Compound, Symmetry, System, Method, Remark, Result, expt.
Cu2Al3, C2/m, -, r2SCAN meta-GGA, -, electronic DOS in a window of about ±0.4 eV centered on the Fermi energy 0.286 states/eV per atom, -
O6 Sr1 Ta2, C2/m, -, DFT-LDA, -, calculated band gap 4.09 eV, "O6 Sr1 Ta2 (orthorhombic, Pnma): band gap 4.4 eV"
B2 S4 Sr1, Cc, "substitutional bismuth impurity at the sulfur site (site 2 of 4), 1 in 24", HISS, doubtful: the cell isn't fully relaxed, calculated widest band gap in the vicinity of the Fermi level 1.914 eV; calculated energy separation between the highest filled and lowest empty states 1.914 eV; net μ_spin per cell 1 μ_B; maximum local spin moment 0.196 μ_B, -
S7 Se1 Ta1 W3, Cm, "neutral native tungsten interstitial, 24-atom cell", r2SCAN meta-GGA, "doubtful: the average over energy may be far from the value at the Fermi level itself, and can even change the other way", electronic DOS in a window of about ±0.4 eV centered on the Fermi energy 0.167 states/eV per atom, -
C6 Ge2 Si5 Sn3, R3m, "substitutional nitrogen impurity at the carbon site (site 3 of 6), 16.7% N", DFT-LDA, -, electronic DOS in a window of about ±0.4 eV centered on the Fermi energy 0.209 states/eV per atom, -
Pt1 Se4 Te1, P1̄, "2D slab, 2 layers", DFT-LDA, -, VBM depth below vacuum 5.35 eV, -
(100) Al1 Ga4 Sb5 surface, I4̄m2, 8.7 Å film, HSE06 hybrid DFT, -, calculated band gap 1.13 eV, "Al0.2Ga0.8Sb (alloy, F-43m): band gap 0.94 eV (300 K, cast ingot, p-type 8.6e17 to 2.8e18 cm-3, optical)"
LaPdIn2, -, "(001) film, about 11 Å thick", rev-vdW-DF2, -, work function φ 4.00 eV, -
Al1 Ca1 Cu2, P6₃/mmc, "neutral calcium on the aluminum site, 32-atom cell, from the pure elements", r2SCAN meta-GGA, doubtful, ΔEf 2.34 eV, -
La4 Ni3 O8, Fmmm, "substitutional phosphorus impurity at the oxygen site (site 1 of 3), 1 in 16", r2SCAN meta-GGA, -, cell length a 5.671 Å; b-axis lattice constant 5.671 Å; c 26.52 Å; average distance from the dopant site to its 2 nearest neighbors 2.078 Å; change in cell volume per atom 4.880 %, -
(100) Al3 Cu1 Ru2 surface, P4/nmm, 8.5 Å film, GGA-PBEsol, -, specific surface energy 2.02 J/m2, -
(010) Cd3 Se2 Te1 surface, Imm2, 19.8 Å film, GGA-PBEsol, -, E_vac − E_CBM 4.57 eV, -
Hf1 Zn8 Zr3, P3m1, "neutral vacancy on the zirconium sublattice (next to 1 Hf, 12 Zn and 3 Zr), 36-atom cell", HISS, -, electronic DOS in a window of about ±0.4 eV centered on the Fermi energy 0.647 states/eV per atom, -
Cu1 Pd2 Sc3, P4/mmm, -, GGA-PBEsol, -, minimum optical phonon frequency ω_min at the Γ point (imaginary modes negative) 84.05 1/cm, -
ZrAuCu3Ni, R3m, -, SevenNet-0 (machine-learned potential), -, incompressibility 146 GPa, -
ZrTiSi4, Pmma, "(100) surface, 7.2 Å film", MS0, doubtful: it includes the strain energy of another functional's geometry, specific surface energy 1.56 J/m2, -
Bi1 Li4 Sb3 Sr4, I4mm, -, GGA-PBEsol, doubtful, static dielectric constant 19.3, -
Pt3AuZn2, P4/mmm, "neutral O interstitial, 24-atom cell", HSE06 hybrid DFT, -, electronic DOS in a window of about ±0.4 eV centered on the Fermi energy 0.266 states/eV per atom, -
ZnPbS2, P4/mmm, -, SCAN, doubtful: it includes the strain energy of another functional's geometry, mixing energy relative to PbS and ZnS in the Fm3̄m structure 232.2 meV atom⁻¹, -
(112̄0) Co2 Ge2 Ni1 surface, P6̄m2, 3.9 Å film, r²SCAN+rVV10, not the ground state, work function φ 4.81 eV, -
MnP-type WP, Pnma, -, HSE06 hybrid DFT, -, electronic DOS in a window of about ±0.4 eV centered on the Fermi energy 0.311 states/eV per atom, -
Bi3 In4 O8 Sb1, R3̄m, -, TM, doubtful, electronic DOS in a window of about ±0.4 eV centered on the Fermi energy 0.184 states/eV per atom, -
Fe2 Ga1 Si1, P4/mmm, "substitutional zinc impurity at the silicon site, 1 in 8", r²SCAN+rVV10, "doubtful: the cells may be in different spin or electronic states, so their differences needn't come from the stated change", electronic DOS in a window of about ±0.4 eV centered on the Fermi energy 0.603 states/eV per atom; spin polarization near the Fermi level -24.34 %; net μ_spin per cell 4.58 μ_B; maximum local spin moment 1.169 μ_B, -
Bi1 O3 Sr1, R3̄, -, PBEsol+D3, -, formation enthalpy -2.05 eV atom⁻¹, -
Rh1 V8, I4/mmm, "substitutional iron impurity at the vanadium site (next to 8 V), 1 in 24", HSE06 hybrid DFT, -, ΔE_sub 0.52 eV, -
(110) Ir1 Ni1 Si1 surface, F4̄3m, 15.4 Å film, r²SCAN+rVV10, -, specific surface energy 2.54 J/m2, -
(100) N1 Ti1 V1 surface, P2₁/c, 10.0 Å film, GGA-PBEsol, -, electronic DOS in a window of about ±0.2 eV centered on the Fermi energy 0.775 states/eV per atom, -
AgAu3Al4O8, Imm2, -, SevenNet-l3i5 (machine-learned potential), -, shear modulus (VRH average) 63.17 GPa; E_VRH 168.2 GPa; highest Gamma-point phonon wavenumber of the calculated cell 658.8 1/cm; mixing energy relative to AgAlO₂ and AuAlO₂ in the P63/mmc structure -5.332 meV atom⁻¹; isotropic Poisson ratio (VRH) 0.332; aggregate compressional wave velocity VP 5.459 km s⁻¹, -
KTaO3, Pm-3m, "Mo substituting for Ta, 1 in 8", r2SCAN meta-GGA, -, calculated widest band gap in the vicinity of the Fermi level 1.783 eV; calculated energy separation between the highest filled and lowest empty states 0.000 eV, undoped KTaO3 (Pm-3m): band gap 3.4 eV
(010) Ge3 Si1 surface, P2₁/m, "11.8 Å film, hydrogen-capped", r2SCAN meta-GGA, -, E_vac − E_CBM 3.33 eV, -
(100) Ca1 Y2 Zn2 surface, P4/mbm, 12.3 Å film, HSE06 hybrid DFT, doubtful: it includes the strain energy of another functional's geometry, specific surface energy 0.98 J/m2, -
Hf2 S5 Te3 Zr2, P1, -, r²SCAN+D3(BJ), -, electronic DOS in a window of about ±0.4 eV centered on the Fermi energy 0.185 states/eV per atom, -